| Crystal | Symmetry | Case | Method | Remark | Result |
|---|---|---|---|---|---|
| Ca₄As₂BrI | R-3m, no. 166 | under +3% shear between [11-20] and [1-100] | DFT-r2SCAN | - | elastic strain energy 2.158 meV per atom; shear stress 0.777 GPa |
| BaAu₂O₄ | I4₁/a, no. 88 | +2.4% strain applied along the [001] axis | r²SCAN+D3(BJ)-ATM | - | elastic strain energy 4.516 meV per atom; uniaxial tensile stress (negative in compression) 4.028 GPa |
| Ba₂ScO₃ | Immm, no. 71 | uniaxial ε_[001] = +1.5%, ε⊥ = 0 | MACE-MPA-0 (machine-learned potential) | - | elastic strain energy 1.812 meV per atom; uniaxial tensile stress (negative in compression) 1.945 GPa |
| delafossite AgInO2 | R-3m | +1.2% uniaxial strain along [1-100] | DFT (LDA) | - | elastic strain energy 0.838 meV per atom; uniaxial tensile stress (negative in compression) 1.570 GPa |
| Ca₃AlO | Pm-3m, no. 221 | -1% strain applied along the [110] axis | DFT-r2SCAN | doubtful: the k-mesh, or the interpolation on it, may be too coarse | elastic strain energy 0.680 meV per atom; uniaxial tensile stress (negative in compression) -0.977 GPa |
| Nb₂V₃Fe | R-3m, no. 166 | -3% biaxial strain parallel to (0001) | SevenNet-l3i5 (machine-learned potential) | - | elastic strain energy 18.03 meV per atom; average in-plane normal stress (+ tensile, − compressive) -6.642 GPa |
| ScInN₂ | R3m, no. 160 | -1.5% biaxial strain parallel to (0001) | DFT-r2SCAN | - | elastic strain energy 6.381 meV per atom; average in-plane normal stress (+ tensile, − compressive) -4.380 GPa |
| YPtSb | F-43m | -2.25% uniaxial strain along [111], other dimensions held | DFT-r2SCAN | - | elastic strain energy 7.101 meV per atom; uniaxial tensile stress (negative in compression) -4.355 GPa |
| Pt₂P₃N | P2₁, no. 4 | -4.5% strain applied along the [010] axis | MACE-MPA-0 (machine-learned potential) | - | elastic strain energy 19.04 meV per atom; uniaxial tensile stress (negative in compression) -9.558 GPa |
| InGa₃Te₃S | P3m1, no. 156 | biaxially strained by +2% in the (0001) plane, cell otherwise fixed | PET-OMAD-S+D3(BJ) (machine-learned potential) | - | elastic strain energy 6.589 meV per atom; average in-plane normal stress (+ tensile, − compressive) 1.857 GPa |
| Sn₂PbSi₅ | P-42m, no. 111 | uniaxial ε_[001] = -2.25%, ε⊥ = 0 | DFT-r2SCAN | - | elastic strain energy 4.497 meV per atom; uniaxial tensile stress (negative in compression) -2.488 GPa |
| CdZn₄S₃Te₂ | R3m, no. 160 | -0.75% biaxial strain parallel to (11-20) | PET-OMAD-S (machine-learned potential) | - | elastic strain energy 0.842 meV per atom; average in-plane normal stress (+ tensile, − compressive) -0.764 GPa |
| n = 3 Ruddlesden–Popper Sr₄Ti₃O₁₀ | - | -0.5% biaxial strain parallel to (001) | DFT-r2SCAN | - | elastic strain energy 0.668 meV per atom; average in-plane normal stress (+ tensile, − compressive) -1.714 GPa |
| SrHgSi | P6₃/mmc, no. 194 | +0.8% strain applied along the [0001] axis | DFT (LDA) | - | elastic strain energy 0.312 meV per atom; uniaxial tensile stress (negative in compression) 0.519 GPa |
| La₄Pd₃O₈ | I4/mmm, no. 139 | +1.6% biaxial strain parallel to (001) | MACE-MPA-0 (machine-learned potential) | - | elastic strain energy 8.497 meV per atom; average in-plane normal stress (+ tensile, − compressive) 5.593 GPa |
| GeSe₂ | I-42d, no. 122 | -3% biaxial strain parallel to (110) | PET-MAD-S 1.6 (machine-learned potential) | - | elastic strain energy 6.926 meV per atom; average in-plane normal stress (+ tensile, − compressive) -1.321 GPa |